Relaxed structures from a DFT study of these cases:
- an O vacancy with added H near the interface of orthorhombic Hf0.5Zr0.5O2(100) on amorphous SiO2
- an O vacancy near the interface of orthorhombic Hf0.5Zr0.5O2(100) on amorphous SiO2

They can include metastable forms and reference structures, such as a clean host or a free molecule. Learned potentials proposed many of the starting structures, and made any amorphous part.

A periodic cell (HHf25O173Si37Zr25, net moment 1 μB), relaxed in HSE06:
261
Lattice="11.3069 0 0 0.0483 11.343 0 0 0 25.8547" pbc="T T T"
O 2.981 5.943 0.049
O 9.783 7.902 0.1
O 6.751 1.065 0.221
O 5.062 7.599 0.158
O 7.356 8.874 0.183
O 11.244 10.096 0.195
O 2.525 10.751 0.249
O 9.349 1.882 0.269
O 0.451 6.691 0.314
O 5.001 4.212 0.351
Hf 1.228 4.836 0.847
Hf 3.616 9.135 0.826
Zr 9.149 4.142 0.953
Zr 2.502 1.451 1.226
Hf 5.943 2.838 1.299
Zr 4.618 5.839 1.334
Zr 6.749 10.646 1.315
Hf 10.42 0.527 1.412
Hf 8.197 7.396 1.364
Zr 11.331 8.39 1.408
O 8.705 10.806 1.792
O 10.94 3.907 1.912
O 6.572 6.251 1.884
O 1.961 8.663 1.911
H 4.272 1.974 2
O 7.605 3.393 2.406
O 5.138 10.136 2.397
O 0.704 1.111 2.514
O 1.986 3.285 2.544
O 2.913 5.575 2.502
O 8.859 5.631 2.598
O 4.19 7.814 2.594
O 9.709 7.987 2.614
O 6.369 1.109 2.735
O 10.959 10.198 2.757
O 2.832 0.02 2.95
O 5.196 4.223 2.939
O 7.355 8.842 2.858
O 0.569 6.69 2.96
O 9.695 1.734 3.055
Zr 0.18 2.882 3.617
Zr 7.018 5.179 3.646
Zr 2.408 7.42 3.609
Zr 4.607 0.604 3.705
Zr 9.179 9.754 3.728
Hf 5.601 8.639 3.935
Hf 7.909 1.872 4.007
Hf 3.35 4.129 3.972
Hf 1.174 10.977 4.013
Hf 10.217 6.389 4.054
O 5.827 6.614 4.481
O 1.33 8.943 4.549
O 8.043 11.187 4.528
O 3.592 2.134 4.559
O 10.345 4.351 4.552
O 7.265 3.611 5.033
O 2.733 5.877 5.05
O 5.028 10.394 5.01
O 0.476 1.343 5.065
O 9.541 8.162 5.081
O 8.418 5.889 5.237
O 3.919 8.143 5.24
O 1.646 3.61 5.25
O 10.67 10.446 5.291
O 6.159 1.344 5.365
O 6.966 8.896 5.62
O 9.157 2.098 5.732
O 4.68 4.362 5.698
O 0.172 6.623 5.723
O 2.5 11.195 5.683
Zr 2.292 1.883 6.297
Zr 9.078 4.14 6.298
Zr 4.551 6.396 6.263
Zr 0.052 8.704 6.272
Zr 6.833 10.941 6.301
Hf 10.335 0.707 6.629
Hf 1.322 5.201 6.643
Hf 8.082 7.497 6.603
Hf 3.604 9.74 6.609
Hf 5.806 2.955 6.654
O 6.389 6.328 7.124
O 1.889 8.649 7.149
O 4.101 1.843 7.233
O 10.91 4.058 7.184
O 8.648 10.916 7.185
O 0.805 1.199 7.604
O 9.866 8.025 7.646
O 5.364 10.3 7.634
O 7.583 3.501 7.701
O 3.1 5.74 7.65
O 8.742 5.756 7.843
O 11.005 10.286 7.831
O 1.955 3.469 7.949
O 4.236 8.05 7.864
O 6.49 1.221 7.991
O 0.731 6.336 8.34
O 7.485 8.662 8.303
O 9.744 1.834 8.415
O 5.213 4.048 8.413
O 3.041 10.897 8.36
Zr 6.915 5.281 8.91
Zr 2.476 7.484 8.876
Zr 9.203 9.797 8.887
Zr 4.719 0.7 8.963
Zr 0.16 2.944 8.957
Hf 1.199 10.882 9.148
Hf 10.187 6.478 9.178
Hf 7.903 1.985 9.348
Hf 5.672 8.762 9.285
Hf 3.403 4.084 9.358
O 5.688 6.677 9.688
O 1.196 8.828 9.652
O 10.303 4.417 9.833
O 3.521 2.027 10.012
O 8.285 11.34 9.976
O 0.623 1.275 10.105
O 2.721 5.878 10.244
O 9.582 8.216 10.227
O 5.151 10.524 10.234
O 7.289 3.762 10.397
O 8.396 6.029 10.398
O 10.695 10.437 10.363
O 6.178 1.511 10.635
O 1.589 3.597 10.64
O 3.876 8.257 10.551
O 7.006 9.013 10.932
O 4.652 4.361 11.049
O 11.3 6.613 11.006
O 9.143 2.267 11.138
O 2.246 10.897 11.117
Zr 4.441 6.458 11.447
Zr 0.112 8.722 11.438
Zr 2.154 1.599 11.523
Zr 9.025 4.33 11.489
Hf 9.956 0.464 11.668
Zr 6.721 11.016 11.677
Hf 8.216 7.613 11.83
Hf 1.205 5.319 11.854
Hf 5.885 3.094 12.111
O 6.371 6.428 12.152
O 1.798 8.291 12.283
Hf 3.327 9.554 12.311
O 10.846 4.037 12.526
O 0.246 1.53 12.597
O 8.43 11.177 12.596
O 2.984 5.859 12.824
O 9.883 8.227 12.872
O 10.943 10.377 12.94
O 3.437 1.018 12.973
O 8.767 5.856 12.981
O 6.05 1.311 13.135
O 5.149 10.432 13.065
O 7.438 3.861 13.215
O 4.606 7.781 13.183
O 1.875 3.3 13.287
Si 0.259 2.909 13.417
O 7.275 8.339 13.521
O 4.51 3.451 13.572
Si 6.098 7.286 13.568
Si 4.764 0.536 13.778
O 0.789 5.883 13.78
Si 10.334 9.313 14.014
Si 7.809 5.199 14.137
O 2.705 9.891 14.184
Si 2.267 6.153 14.322
Si 3.15 3.531 14.395
O 6.494 6.074 14.613
O 0.308 8.762 14.809
O 11.024 2.68 14.87
O 9.205 9.599 15.132
O 2.884 4.916 15.17
O 2.526 7.469 15.195
Si 1.874 8.958 15.187
O 4.729 0.66 15.405
O 2.869 2.38 15.499
O 8.703 4.988 15.461
O 0.373 0.288 15.99
Si 11.078 1.763 16.198
Si 4.09 1.808 16.386
O 9.553 7.333 16.447
O 9.536 1.567 16.623
O 5.088 3.085 16.575
Si 9.239 8.92 16.616
Si 9.427 5.746 16.709
O 1.788 9.559 16.708
O 10.822 4.997 17.053
Si 0.549 10.495 17.165
O 0.577 2.631 17.294
O 7.515 2.975 17.417
O 7.811 9.099 17.403
O 10.46 9.67 17.39
Si 6.049 3.48 17.81
O 3.65 1.355 17.887
Si 8.763 2.118 17.922
Si 11.127 3.8 18.118
O 8.624 5.51 18.069
O 6.09 5.06 18.183
O 0.818 11.337 18.526
O 9.795 3.079 18.728
O 8.246 0.859 18.769
Si 7.134 8.842 18.874
Si 7.348 5.732 18.992
O 5.558 2.622 19.088
O 5.526 9.007 19.153
O 0.734 4.301 19.322
O 7.343 7.304 19.268
Si 4.229 1.749 19.372
O 1.474 6.805 19.717
O 7.88 9.847 19.892
O 0.713 9.289 19.967
Si 0.396 10.856 20.014
Si 8.592 11.28 20.053
O 4.614 0.406 20.157
O 10.151 11.08 20.271
O 3.316 2.564 20.445
O 7.502 4.968 20.398
Si 1.222 5.361 20.407
O 3.199 8.67 20.479
Si 1.666 8.166 20.57
Si 4.808 8.721 20.598
O 2.606 4.934 21.086
O 1.117 0.299 21.182
O 5.106 4.286 21.236
O 8.005 0.716 21.333
O 5.33 7.358 21.299
Si 3.615 3.773 21.517
O 0.151 5.538 21.615
Si 4.72 0.034 21.735
Si 6.631 4.513 21.675
O 5.248 9.849 21.677
O 1.095 7.924 22.072
O 7.277 3.147 22.216
Si 7.253 1.561 22.442
O 3.327 0.105 22.506
O 5.738 1.01 22.518
Si 1.765 0.438 22.646
O 6.609 5.672 22.808
Si 0.471 6.604 22.801
Si 5.583 6.923 22.839
O 3.517 3.456 23.102
O 1.583 1.9 23.289
O 4.187 6.571 23.547
O 10.463 6.772 23.711
O 6.278 8.129 23.695
O 1.155 10.741 23.713
O 8.065 1.322 23.823
O 1.671 6.127 23.757
Si 2.651 2.692 24.262
Si 2.914 6.813 24.531
O 2.768 8.347 25.012
Si 5.996 8.633 25.18
O 3.481 1.745 25.264
Si 7.95 1.873 25.31
Si 10.266 6.398 25.294
Si 1.115 10.935 25.307
O 1.853 3.574 25.379
O 10.684 4.748 25.497
O 7.474 3.383 25.636
O 5.288 10.046 25.567
O 8.665 5.883 25.825
O 0.641 1.067 25.851

A periodic cell (HHf25O173Si37Zr25, charge -1), relaxed in HSE06:
261
Lattice="11.3069 0 0 0.0483 11.343 0 0 0 25.8547" pbc="T T T"
O 0.68 1.136 0.04
O 2.994 6.003 0.036
O 9.782 7.99 0.085
O 6.728 1.226 0.218
O 5.066 7.642 0.169
O 7.337 8.941 0.214
O 11.261 10.161 0.202
O 9.334 1.873 0.286
O 0.453 6.764 0.264
O 2.543 10.795 0.293
O 5.019 4.176 0.369
Zr 9.1 4.186 0.9
Hf 1.188 4.918 0.863
Hf 3.628 9.134 0.863
Zr 2.536 1.429 1.333
Zr 4.624 5.833 1.321
Zr 6.698 10.78 1.261
Hf 10.387 0.536 1.416
Hf 8.185 7.452 1.368
Zr 11.327 8.435 1.393
H 4.526 0.957 1.502
Hf 5.691 2.751 1.466
O 8.672 10.801 1.776
O 10.928 3.89 1.886
O 6.573 6.294 1.87
O 1.961 8.642 1.897
O 7.524 3.351 2.389
O 2.872 5.481 2.437
O 5.158 10.047 2.376
O 0.713 1.057 2.522
O 1.935 3.191 2.515
O 8.849 5.628 2.581
O 4.17 7.747 2.609
O 9.741 7.97 2.606
O 6.458 0.997 2.768
O 10.927 10.193 2.76
O 0.568 6.602 2.901
O 7.392 8.778 2.942
O 2.883 11.311 2.935
O 5.212 4.368 2.955
O 9.699 1.722 3.064
Zr 4.611 0.607 3.619
Zr 0.145 2.867 3.602
Zr 7.037 5.182 3.611
Zr 2.389 7.333 3.597
Zr 9.146 9.736 3.726
Hf 3.389 3.942 3.864
Hf 5.597 8.616 3.94
Hf 7.908 1.883 4.008
Hf 10.215 6.374 4.031
Hf 1.151 10.939 4.03
O 10.327 4.334 4.541
O 5.862 6.613 4.511
O 1.301 8.879 4.512
O 3.509 2.011 4.638
O 8.086 11.194 4.572
O 7.274 3.618 5.035
O 2.757 5.822 5.008
O 5.02 10.388 5.015
O 0.45 1.317 5.068
O 9.538 8.141 5.075
O 1.633 3.577 5.228
O 8.434 5.881 5.235
O 3.915 8.113 5.241
O 6.154 1.351 5.347
O 10.682 10.413 5.299
O 6.961 8.901 5.643
O 9.155 2.093 5.743
O 4.667 4.292 5.674
O 0.188 6.593 5.689
O 2.43 11.121 5.714
Zr 4.545 6.336 6.21
Zr 2.27 1.851 6.302
Zr 9.072 4.132 6.291
Zr 0.052 8.669 6.259
Zr 6.816 10.941 6.283
Hf 10.317 0.678 6.619
Hf 1.337 5.162 6.598
Hf 8.068 7.479 6.587
Hf 3.61 9.712 6.595
Hf 5.8 2.935 6.652
O 6.38 6.294 7.122
O 1.887 8.613 7.136
O 10.91 4.039 7.175
O 8.631 10.897 7.2
O 4.093 1.823 7.254
O 0.773 1.168 7.617
O 3.095 5.708 7.631
O 9.855 8 7.634
O 5.363 10.283 7.645
O 7.578 3.484 7.709
O 8.737 5.736 7.841
O 10.994 10.254 7.833
O 1.948 3.44 7.943
O 4.23 8.03 7.868
O 6.485 1.201 7.991
O 0.726 6.316 8.316
O 7.481 8.623 8.319
O 9.731 1.819 8.421
O 5.207 4.036 8.416
O 3.034 10.877 8.365
Zr 2.466 7.459 8.848
Zr 0.146 2.926 8.943
Zr 6.909 5.27 8.897
Zr 9.191 9.776 8.878
Zr 4.707 0.677 8.955
Hf 1.185 10.868 9.135
Hf 10.188 6.461 9.159
Hf 7.893 1.972 9.342
Hf 3.396 4.065 9.342
Hf 5.661 8.747 9.276
O 1.2 8.812 9.649
O 5.683 6.663 9.693
O 10.297 4.403 9.828
O 3.515 2.011 10.017
O 8.284 11.327 9.984
O 0.612 1.258 10.11
O 2.72 5.859 10.233
O 9.584 8.196 10.223
O 5.143 10.506 10.245
O 7.279 3.751 10.404
O 8.393 6.016 10.394
O 10.689 10.419 10.359
O 6.173 1.497 10.639
O 1.58 3.583 10.635
O 3.871 8.24 10.559
O 7.005 9.004 10.937
O 11.306 6.6 10.994
O 9.137 2.26 11.139
O 4.641 4.342 11.05
O 2.244 10.885 11.12
Zr 4.442 6.442 11.437
Zr 0.111 8.709 11.424
Zr 2.147 1.587 11.515
Zr 9.022 4.32 11.479
Hf 9.95 0.455 11.657
Zr 6.718 11.004 11.674
Hf 1.206 5.307 11.84
Hf 8.214 7.601 11.819
Hf 5.885 3.085 12.104
O 6.371 6.411 12.152
O 1.789 8.288 12.293
Hf 3.327 9.539 12.295
O 10.844 4.033 12.518
O 0.238 1.524 12.603
O 8.428 11.172 12.599
O 2.977 5.858 12.817
O 9.881 8.22 12.868
O 10.941 10.373 12.933
O 3.43 1.028 12.979
O 8.768 5.847 12.978
O 6.044 1.306 13.14
O 5.138 10.429 13.068
O 7.439 3.85 13.222
O 4.606 7.766 13.185
O 1.874 3.3 13.284
Si 0.258 2.909 13.409
O 7.276 8.324 13.52
O 4.515 3.458 13.578
Si 6.099 7.272 13.564
Si 4.755 0.533 13.777
O 0.781 5.882 13.771
Si 10.328 9.312 14.002
Si 7.812 5.191 14.132
O 2.705 9.89 14.179
Si 2.257 6.159 14.311
Si 3.15 3.539 14.388
O 6.497 6.064 14.614
O 0.298 8.771 14.816
O 11.029 2.702 14.87
O 9.2 9.602 15.123
O 2.879 4.925 15.163
O 2.508 7.472 15.195
Si 1.867 8.966 15.181
O 4.72 0.66 15.408
O 2.872 2.396 15.505
O 8.708 4.995 15.462
O 0.38 0.314 15.987
Si 11.089 1.79 16.198
Si 4.091 1.815 16.387
O 9.545 7.346 16.46
O 9.549 1.593 16.632
O 5.104 3.08 16.58
Si 9.238 8.937 16.611
Si 9.424 5.756 16.711
O 1.781 9.578 16.704
O 10.825 5.02 17.063
Si 0.546 10.52 17.162
O 0.588 2.66 17.294
O 7.525 2.972 17.449
O 7.811 9.123 17.401
O 10.456 9.694 17.383
Si 6.053 3.477 17.823
O 3.644 1.374 17.892
Si 8.785 2.128 17.942
Si 11.14 3.824 18.125
O 8.62 5.508 18.068
O 6.088 5.059 18.189
O 0.747 0.041 18.519
O 9.815 3.096 18.742
O 8.291 0.859 18.787
Si 7.142 8.857 18.874
Si 7.346 5.737 18.994
O 5.556 2.623 19.1
O 7.342 7.313 19.246
O 5.54 9.033 19.169
O 0.747 4.328 19.329
Si 4.22 1.761 19.381
O 1.506 6.823 19.719
O 0.78 9.324 19.901
O 7.904 9.845 19.896
Si 0.42 10.879 20.013
Si 8.617 11.276 20.074
O 4.589 0.409 20.158
O 10.174 11.058 20.306
O 7.501 4.989 20.404
Si 1.241 5.385 20.418
O 3.319 2.58 20.461
O 3.227 8.674 20.509
Si 1.685 8.193 20.56
Si 4.834 8.743 20.621
O 2.622 4.947 21.093
O 1.138 0.311 21.192
O 8.017 0.712 21.345
O 5.12 4.284 21.264
O 5.38 7.388 21.314
Si 3.625 3.785 21.543
O 0.165 5.58 21.615
Si 4.721 0.063 21.743
Si 6.648 4.521 21.694
O 5.26 9.88 21.695
O 1.048 7.993 22.037
O 7.315 3.154 22.203
O 3.338 0.146 22.529
O 5.742 1.054 22.496
Si 7.271 1.57 22.455
Si 1.774 0.476 22.665
O 6.628 5.686 22.818
Si 0.464 6.667 22.794
Si 5.616 6.949 22.859
O 3.513 3.473 23.125
O 1.576 1.938 23.299
O 4.208 6.611 23.546
O 1.692 6.223 23.719
O 10.451 6.831 23.693
O 6.31 8.151 23.716
O 1.175 10.793 23.745
O 8.052 1.299 23.839
Si 2.59 2.78 24.296
Si 2.93 6.877 24.526
O 2.795 8.412 24.998
Si 5.997 8.678 25.192
Si 7.955 1.975 25.291
O 1.763 3.741 25.292
Si 10.236 6.476 25.284
Si 1.142 11.005 25.34
O 3.396 1.88 25.372
O 7.667 3.533 25.43
O 10.642 4.834 25.508
O 5.271 10.093 25.532
O 8.642 5.987 25.811

A periodic cell (Hf25O174Si37Zr25), relaxed in r2SCAN:
261
Lattice="11.3069 0 0 0.0483 11.343 0 0 0 25.8547" pbc="T T T"
O 2.963 5.961 0.044
O 5.1 4.223 0.062
O 5.038 7.593 0.132
O 9.763 7.939 0.091
O 6.683 1.097 0.216
O 7.332 8.88 0.157
O 11.271 10.111 0.192
O 9.298 1.893 0.294
O 0.429 6.705 0.283
O 2.528 10.805 0.318
Hf 1.175 4.826 0.727
Hf 3.619 9.154 0.832
O 3.991 3.734 0.921
Zr 9.087 4.161 0.931
Zr 2.572 1.54 1.258
Zr 6.737 10.661 1.283
Hf 10.421 0.542 1.374
Hf 5.805 2.761 1.411
Zr 4.56 5.855 1.375
Hf 8.175 7.418 1.352
Zr 11.331 8.403 1.405
O 6.552 6.23 1.845
O 8.704 10.805 1.756
O 10.947 3.894 1.853
O 1.971 8.688 1.925
O 7.595 3.386 2.428
O 5.118 10.142 2.365
O 0.738 1.129 2.452
O 2.033 3.269 2.472
O 2.897 5.617 2.581
O 8.863 5.65 2.572
O 4.212 7.789 2.554
O 9.697 8.002 2.605
O 10.967 10.224 2.747
O 6.422 1.121 2.754
O 7.342 8.843 2.843
O 2.846 0.057 2.907
O 5.226 4.232 2.97
O 0.561 6.721 2.958
O 9.721 1.723 3.06
Zr 0.175 2.902 3.583
Zr 7.039 5.188 3.638
Zr 2.411 7.442 3.622
Zr 4.617 0.661 3.697
Zr 9.185 9.78 3.719
Hf 5.606 8.655 3.927
Hf 7.93 1.903 4.006
Hf 3.354 4.159 4
Hf 10.217 6.412 4.043
Hf 1.188 11.001 3.984
O 3.588 2.167 4.548
O 10.326 4.356 4.514
O 5.814 6.624 4.468
O 1.321 8.974 4.543
O 8.043 11.204 4.521
O 0.488 1.358 5.036
O 5.044 10.384 5.005
O 7.264 3.631 5.054
O 2.727 5.9 5.097
O 9.547 8.182 5.077
O 1.634 3.639 5.221
O 8.421 5.914 5.231
O 3.904 8.164 5.216
O 10.671 10.474 5.282
O 6.155 1.369 5.362
O 6.972 8.891 5.61
O 9.165 2.108 5.738
O 4.67 4.366 5.705
O 0.163 6.621 5.722
O 2.518 11.209 5.658
Zr 2.293 1.903 6.29
Zr 9.083 4.163 6.301
Zr 4.558 6.423 6.267
Zr 0.057 8.726 6.269
Zr 6.833 10.959 6.292
Hf 10.34 0.72 6.62
Hf 8.094 7.513 6.602
Hf 3.618 9.761 6.594
Hf 5.82 2.972 6.659
Hf 1.332 5.221 6.651
O 6.406 6.323 7.115
O 1.908 8.648 7.135
O 4.111 1.841 7.218
O 10.925 4.056 7.167
O 8.658 10.919 7.173
O 0.811 1.204 7.596
O 9.873 8.036 7.65
O 5.37 10.311 7.642
O 7.597 3.51 7.714
O 3.119 5.739 7.681
O 8.76 5.768 7.845
O 4.26 8.059 7.845
O 11.017 10.297 7.829
O 1.97 3.476 7.942
O 6.508 1.233 7.989
O 0.734 6.34 8.345
O 7.483 8.662 8.305
O 9.744 1.831 8.424
O 5.216 4.043 8.423
O 3.04 10.899 8.355
Zr 6.923 5.297 8.919
Zr 2.493 7.503 8.879
Zr 9.204 9.815 8.89
Zr 4.728 0.719 8.966
Zr 0.162 2.961 8.96
Hf 1.202 10.899 9.144
Hf 10.192 6.501 9.183
Hf 5.674 8.779 9.287
Hf 7.909 2.003 9.354
Hf 3.404 4.113 9.358
O 1.187 8.838 9.641
O 5.676 6.688 9.686
O 10.291 4.43 9.824
O 8.217 0.007 9.975
O 3.512 2.044 10.003
O 0.621 1.287 10.109
O 9.586 8.232 10.235
O 2.711 5.896 10.262
O 5.135 10.533 10.252
O 7.284 3.774 10.412
O 8.393 6.052 10.404
O 10.695 10.458 10.366
O 3.875 8.279 10.544
O 6.169 1.528 10.638
O 1.582 3.618 10.643
O 7.005 9.014 10.934
O 11.294 6.618 11.02
O 4.647 4.367 11.059
O 2.233 10.896 11.119
O 9.146 2.273 11.151
Zr 0.131 8.74 11.446
Zr 2.161 1.617 11.527
Zr 9.028 4.349 11.501
Zr 4.44 6.474 11.462
Hf 9.975 0.478 11.68
Zr 6.733 11.025 11.681
Hf 8.226 7.629 11.841
Hf 1.211 5.338 11.866
Hf 5.888 3.107 12.12
O 6.377 6.436 12.161
O 1.828 8.283 12.282
Hf 3.342 9.58 12.306
O 10.852 4.053 12.531
O 0.25 1.539 12.613
O 8.454 11.166 12.607
O 2.995 5.856 12.849
O 9.893 8.24 12.879
O 3.457 1.01 12.966
O 8.774 5.874 13.001
O 10.972 10.391 12.953
O 6.069 1.32 13.146
O 5.171 10.427 13.082
O 7.44 3.87 13.231
O 4.61 7.8 13.196
O 1.88 3.311 13.291
Si 0.261 2.925 13.426
O 7.284 8.356 13.531
O 4.516 3.457 13.588
Si 6.105 7.3 13.579
Si 4.785 0.535 13.784
O 0.788 5.901 13.799
Si 10.345 9.326 14.021
Si 7.815 5.207 14.154
O 2.707 9.907 14.177
Si 2.272 6.158 14.343
Si 3.15 3.535 14.407
O 6.502 6.088 14.631
O 0.318 8.759 14.814
O 11.014 2.706 14.879
O 9.208 9.611 15.131
O 2.877 4.915 15.196
O 2.546 7.48 15.204
Si 1.886 8.965 15.184
O 4.739 0.658 15.41
O 2.857 2.366 15.493
O 8.713 4.978 15.474
O 0.377 0.291 15.957
Si 11.076 1.763 16.192
Si 4.085 1.805 16.382
O 9.555 7.335 16.444
O 9.536 1.549 16.626
O 5.07 3.096 16.57
Si 9.238 8.925 16.614
Si 9.438 5.746 16.718
O 1.802 9.57 16.705
O 10.836 4.998 17.064
Si 0.553 10.503 17.142
O 0.58 2.621 17.296
O 7.513 2.983 17.391
O 7.809 9.103 17.401
O 10.463 9.68 17.381
Si 6.046 3.486 17.799
O 3.648 1.338 17.878
Si 8.751 2.117 17.915
Si 11.129 3.789 18.124
O 8.633 5.51 18.08
O 6.09 5.067 18.178
O 0.772 0.008 18.501
O 9.786 3.074 18.725
O 8.208 0.871 18.768
Si 7.122 8.844 18.869
Si 7.349 5.734 18.995
O 5.564 2.617 19.077
O 5.509 8.996 19.131
O 0.732 4.272 19.339
O 7.347 7.308 19.275
Si 4.235 1.736 19.359
O 1.484 6.779 19.7
O 0.678 9.242 19.868
O 7.847 9.858 19.896
Si 0.38 10.815 19.965
Si 8.575 11.285 20.046
O 4.638 0.396 20.142
O 10.139 11.065 20.224
O 3.3 2.547 20.416
O 7.498 4.964 20.399
Si 1.218 5.348 20.411
Si 1.649 8.161 20.526
O 3.177 8.69 20.453
Si 4.789 8.714 20.577
O 2.6 4.924 21.098
O 1.127 0.187 21.154
O 5.099 4.262 21.217
O 8.032 0.718 21.349
O 5.3 7.339 21.271
Si 3.608 3.749 21.496
O 0.141 5.551 21.612
Si 4.73 0.024 21.724
Si 6.619 4.5 21.671
O 5.244 9.832 21.665
O 1.073 7.952 22.036
O 7.277 3.144 22.222
O 3.337 0.114 22.49
O 5.744 0.998 22.515
Si 7.258 1.556 22.453
Si 1.762 0.393 22.611
O 6.576 5.662 22.805
Si 0.448 6.639 22.783
Si 5.557 6.92 22.818
O 3.505 3.407 23.075
O 1.509 1.885 23.161
O 4.153 6.586 23.529
O 10.432 6.822 23.684
O 6.26 8.127 23.667
O 1.205 10.723 23.73
O 8.044 1.318 23.849
O 1.641 6.17 23.758
Si 2.546 2.662 24.171
Si 2.894 6.848 24.524
O 2.743 8.381 25.016
O 3.327 1.688 25.192
O 1.722 3.605 25.202
Si 5.972 8.63 25.153
Si 7.899 1.905 25.325
Si 10.22 6.437 25.265
Si 1.141 10.973 25.317
O 10.631 4.78 25.451
O 5.263 10.052 25.527
O 7.461 3.427 25.619
O 0.602 1.101 25.807
O 8.618 5.926 25.788
